Simulation summary

| crystal | system | method | remark | result |
|---|---|---|---|---|
| freestanding HfO₂ membrane with (111) faces and 5 cation layers, derived from the monoclinic P21/c polymorph | biaxially strained by -1.5%, no adsorbates | r2SCAN+rVV10 | not checked against measurements | γ_surf (mean of both faces, relative to the equally strained crystal) 1.7 J/m²; energy with respect to strain-free monoclinic bulk (P21/c) 511.1 meV per cation; energy of the bulk counterpart under the same strain above the strain-free bulk P21/c phase 17.6 meV per cation; unsigned vacuum potential jump ΔV_vac between opposite faces 0.00 eV |
| freestanding Hf₀.₅Zr₀.₅O₂ membrane with (111) faces and 5 cation layers, derived from the monoclinic P21/c polymorph | Hf and Zr ordered on alternate planes, bare 2×1 slab | one-shot HSE06 on r2SCAN+rVV10 orbitals and geometries | not checked against measurements | γ_surf (mean of both faces) 1.3 J/m²; E − E(bulk monoclinic P21/c) 395.5 meV per cation |
| freestanding ZrO₂ membrane with (111) faces and 8 cation layers, derived from the monoclinic P21/c polymorph | pristine surfaces, 2D lattice optimized, areas of the initial as-cut cell | LDA on r2SCAN+rVV10 geometries | not checked against measurements | γ_surf (mean of both faces) 1.4 J/m²; E − E(bulk monoclinic P21/c) 276.1 meV per cation; unsigned vacuum potential jump ΔV_vac between opposite faces 0.00 eV |